Computed values

1. glassy LaAlO3, reaction Al-O + H2O → Al-OH + H-O of one molecule with one Al-O bond, one typical bond, r(Al–O) = 1.78 Å, CN(attacked Al) = 4 O, CN(leaving O) = 2 Al + 1 La, θ at O = 114°, 122° relative to the bond: transition-state theory on r2SCAN+rVV10 (remark: not checked against measurements; a learned potential made the glass; other bonds change too; may be several orders of magnitude too high; the search is unsure in glasses with a metal; no tunnelling or back reaction) log10(r/s⁻¹) for the per-bond rate r at 25 °C and an equilibrium gas pressure of 1 bar -14.0
2. a-InGaZnO (In:Ga:Zn = 2:1:3), In atom (bonded to 6 O; 2.67 Å from the defect) at interstitial H (charge -1; as a hydroxyl; nearest metals Ga at 2.3 Å, In at 2.7 Å, Zn at 2.7 Å, In at 2.9 Å and In at 3.0 Å): HSE06 on r2SCAN geometries (remark: such values missed their lab check, which had only other elements; a learned potential made the glass; the structure isn't a minimum in HSE06; it may ionize in a larger cell; metals trap two of the electrons, and in HSE06 such forms are almost never as stable as charge +1) C_Q(¹¹⁵In) -338 MHz
3. amorphous SiO2 surface with a free OH density of 1.4 nm⁻², one impact of a neutral 5 eV F atom, incident along the normal, aimed at a point 0.1 Å from the highest Si atom, on a line that passes 1.28 Å from O at the top and 1.96 Å from H 0.1 Å above the top, slab at 0 K: r2SCAN (remark: not checked against measurements; one trajectory, not a mean; a learned potential made the glass) net reaction energy of the F impact, relaxed slab with F and all ejecta at rest, against the untouched slab and free projectile -1.21 eV
4. Si DB backed by three C atoms near the interface of SiO2 with the polar faces of 4H-SiC, interface model 3, 0.6 Å into the 4H-SiC from interface 1, the Si face, (0001), of 4H-SiC against SiO2, total charge 0, reaction: Si• + HCl → Si-Cl + H: HISS + transition-state theory with a kT/h prefactor (remark: one path at one site in one model; the released atom ends up bonded, not free; not checked against measurements) log₁₀ of the forward reaction rate (s⁻¹) including zero-point energy at 125 °C 4.9, log₁₀ of the forward reaction rate (s⁻¹) including zero-point energy at 400 °C 8.4, base-10 logarithm of the reverse rate constant (s⁻¹) including zero-point energy at 125 °C -28.0, base-10 logarithm of the reverse rate constant (s⁻¹) including zero-point energy at 400 °C -11.1
5. hexagonal lanthana (space group P-3m1, No. 164), O vacancy adjacent to substitutional F on the O site, minimum-energy configuration at every charge state: HSE06 (remark: the spin is unsure; the supercell may bias an open shell's anisotropy; not checked against measurements) ∂E^f/∂ε_biax, (001) plane, tensile ε > 0, q = -3, EF = VBM -281 meV/%, minimum ∂E_form/∂ε over orientations, uniaxial tension along [100] with lateral relaxation, charge state -3, Fermi level at Ev -62 meV/%, max. dE_f/dε over orientations (uniaxial stress ∥ [100], tensile ε > 0, q = -3, EF = E_VBM) -29 meV/%
6. gas-phase protolysis Sc(Me-amd)Cp2 + N2H4 → Sc(Me-amd)(NH2NH)Cp + CpH, Me-amd: N,N'-dimethylacetamidinate: PBE0-D3(BJ)//ωB97X-D3(BJ) (remark: the same calculation in ωB97M-V missed its lab check on activation energies) enthalpy of activation at 298 K (singlet pathway, from separated reactants) 81.9 kJ mol⁻¹
7. F-adsorbed Si(111) (θ = 10.4 F/nm², clean starting surface: 2×2 with adatoms and rest atoms), reaction 1/2 F2(g) → F(surface), surface area of 1.53 nm² per cell: r2SCAN+rVV10 (remark: this method missed its lab check on metals; a rebuilt layer, which a real surface needn't reach) average reaction energy from zero to this coverage -4.70 eV, avg. reaction energy, initial coverage 7.8 nm⁻², final coverage as stated -4.61 eV
8. wurtzite aluminum nitride (space group P63mc, No. 186), substitutional Zn on the Al site adjacent to substitutional Zn on the Al site, charge +1, spin 3/2, about Cs symmetry, nucleus: N with 3 Al at 1.89 to 1.91 Å and 1 Zn at 2.17 Å, with the most spin, mean of 2 alike: r2SCAN on HSE06 geometries (remark: in a test radical the isotropic part was over 25% off the all-electron value) isotropic ¹⁴N hfcc 10.0 MHz, ¹⁴N anisotropic hyperfine constant b (A∥ = a + 2b) 8.25 MHz
9. Zr impurity at the (11-22) symmetric tilt boundary with [1-100] tilt axis in hexagonal close-packed Ru, area per solute atom of 0.95 nm²: r2SCAN (remark: only its sign was checked against measurements; the host has moments that may be an artifact) Rice-Wang change in cleavage work per impurity atom (negative when embrittling), impurity at its minimum-energy site on either cleaved surface -0.99 eV, ΔW_sep (solute at its lowest-energy fracture-surface site) -0.17 J/m^2
10. heavily S-doped 4H-SiC (P6_3mc) with 6.25% substitution on the Si sublattice (3.0×10²¹ cm⁻³), periodic array of neutral dopants, site beside 4 C (quasi-cubic), at the undoped r2SCAN lattice, lowest competing form, moved to the site beside 4 C (hexagonal), site symmetry m: r2SCAN (remark: not checked against measurements) energy relative to the preferred form with site symmetry m 0.37 eV, mean NN distance dNN of S 2.002 Å, shortest bond length around S 1.791 Å, longest bond length around S 2.590 Å, off-centre displacement of sulfur 0.60 Å
11. added W atom in a-Ga2O3, εF = Eg/2, referenced to the VBM: HSE06 on r2SCAN geometries (remark: not checked against measurements; a learned potential made the glass; a higher charge may be more stable; charge or spin leaves the guest in some cells) equilibrium charge state 5 e
12. amorphous In-Zn oxide (In:Zn = 5:1), O atom (bonded to 4 In; 3.06 Å from the defect) at an O vacancy (charge +2; the missing O was bonded to 3 In; nearest metals In at 2.3 Å, In at 2.4 Å, In at 2.4 Å, In at 3.2 Å and In at 3.5 Å): LAK on r2SCAN geometries (remark: such values missed their lab check; a learned potential made the glass) ¹⁷O C_Q -1.07 MHz
13. hydrogen interstitial (H_i) in amorphous In-W oxide with In:W = 14:1, structure 2, 156 atoms per cell: DD-PBE0 (remark: a learned potential made the glass; the activation energy is too high, to judge by measurements on In-Ga-Zn oxides) percolation threshold energy for long-range hopping above the most stable site, charge state +1 1.06 eV
14. single W adatom at a close-packed step of Pt(100): transition-state theory on r2SCAN+rVV10 (remark: this method missed its lab check on barriers; the adatom is metastable, as it's lower once it enters or rearranges the surface; the program warned about an electronic state; the prefactor is assumed, and may be tenfold off; only a scale, as the barrier is under 3 kT) interlayer mass-transport rate per path, exchange mechanism, downward, at 400 °C 2e+11 s⁻¹
15. gas-phase ion-pair formation e⁻ + Si(NH2)(OMe)3 → Si(NH2)(OMe)2⁺ + OCH3⁻ + e⁻: CCSD(T)//ωB97X-D3(BJ) (remark: not checked against measurements) minimum energy thermochemically required for the reaction at 0 K 9.63 eV
16. Si-Si cleavage reaction between F⁻(aq) and the Si(OH)3-Si(SiH3)3 cluster model of silicon, 3 extra explicit H2O, [etchant] = 1 M, associative pathway: r2SCAN-D4/SMD//B3LYP-D4 (remark: this method missed its lab check; the change with temperature is unreliable) common logarithm of the transition-state theory (TST) rate per bond per second in 1 molar etchant at 80 °C 5.3
17. reaction Ti(N(CH3)2)3Cp(g) + N2H4(g) → TiN(s) + CpH(g) + HN(CH3)2(g) + 2 CH3NCH2(g) + 1/2 H2(g) + NH3(g): r2SCAN+rVV10//rev-vdW-DF2 (remark: this method missed its lab check, putting depositions too far uphill) ΔEel for the reaction 0.07 eV, reaction free energy at 200 °C with each gas at 1 bar -2.84 eV, reaction free energy at 300 °C with each gas at 1 bar -3.36 eV, reaction free energy at 400 °C with each gas at 1 bar -3.88 eV
18. unsupported (111) nanosheet comprising 6 cationic layers of orthorhombic Pca21-ZrO2, polar axis c, with 1 × (OH⁻ added on the positive face and H⁺ added on the negative face), doped with 2 N for O and 1 O vacancy per 46 Å² cell, dopants in the middle layers: r2SCAN+rVV10 (remark: not checked against measurements; the doped film is only metastable) average change in bond vectors upon doping, cation layer 1 counted from the polarization-positive face 0.03 Å, average change in bond vectors upon doping, cation layer 2 counted from the polarization-positive face 0.14 Å, average change in bond vectors upon doping, cation layer 3 counted from the polarization-positive face 0.60 Å, average change in bond vectors upon doping, cation layer 4 counted from the polarization-positive face 0.35 Å, average change in bond vectors upon doping, cation layer 5 counted from the polarization-positive face 0.09 Å, average change in bond vectors upon doping, cation layer 6 counted from the polarization-positive face 0.02 Å
19. N dangling bond (backed by two Si and one Ga) near the interface of Si3N4 on the polar faces of Al0.25Ga0.75N, 1.5 Å into the amorphous Si3N4 from interface 1, the metal face, (0001), of Al0.25Ga0.75N against Si3N4, total charge 0, reaction: N-H + H′2 → N-H′ + HH′: r2SCAN + transition-state theory with a kT/h prefactor (remark: one path at one site in one model; not checked against measurements) log₁₀ of the forward reaction rate (s⁻¹) including zero-point energy at 125 °C -4.5, log₁₀ of the forward reaction rate (s⁻¹) including zero-point energy at 400 °C 2.9, base-10 logarithm of the reverse rate constant (s⁻¹) including zero-point energy at 125 °C -4.5, base-10 logarithm of the reverse rate constant (s⁻¹) including zero-point energy at 400 °C 2.9
20. glassy TiSi2O6, reaction Ti-O + NH3 → Ti-NH2 + H-O of one molecule with one Ti-O bond, one 1.82 Å bond chosen for a low-energy saddle point, first coordination shell 6 O around the attacked Ti and 1 Si + 1 Ti around the leaving O, whose bond angle is 140°: r2SCAN on r2SCAN+rVV10 geometries (remark: not checked against measurements; a learned potential made the glass; other bonds change too; the search is unsure in glasses with a metal) reactant complex energy with respect to the isolated molecule and the empty glass -0.75 eV
21. amorphous In-Ga-O with In:Ga = 1:5, O atom (bonded to 1 In and 2 Ga; 3.77 Å from the defect) at an O vacancy (charge +2; the missing O was bonded to 3 Ga; nearest metals Ga at 1.8 Å, Ga at 1.9 Å, Ga at 3.3 Å, Ga at 3.5 Å and Ga at 3.6 Å): r2SCAN (remark: such values missed their lab check; a learned potential made the glass; includes a lasting rearrangement of the glass; the sign means little, as η is near 1) ¹⁷O C_Q 4.00 MHz, asymmetry ηQ of the quadrupole coupling tensor 0.98
22. surface reaction CH3CH2OH* → CH3CH2O* + H* over Mo(110) in the presence of 2.3 adsorbed acac groups per nm², 1.75 nm² cell, acac: acetylacetonate: rev-vdW-DF2 (remark: not checked against measurements; the layer has a lower arrangement that the search missed) energy of reaction with all species adsorbed separately -1.38 eV
23. (2×1) reconstruction of clean Ge(001), band of the Si-H stretch of SiH2 bonded to C and Ge (2 modes per cell) at the reacting site after the step SiH3CH3(g) → SiH2CH3* + H* (at the two atoms of one dimer (bare Ge and bare Ge)), in-plane cell area of 2.6 nm²: r2SCAN+rVV10 (remark: the product may have lower forms) intensity-weighted average harmonic wavenumber 2185 cm^-1, Morse-estimated fundamental ν01 2107 cm^-1, harmonic band position after H → D exchange 1570 cm^-1
24. gas-phase oxidative addition of CH3CH2I to IrH(PF3)3 to form IrH(C2H5)I(PF3)3: r2SCAN-D4//ωB97X-D3(BJ) (remark: the same calculation in ωB97M-V missed its lab check on activation energies; backside and radical paths weren't searched) enthalpy of activation at 298 K (singlet pathway, from separated reactants) 52.7 kJ mol⁻¹